thorium diarsenide (ThAs₂) (Pnma), (101)-oriented surface by r²SCAN → workfunction 3.6 eV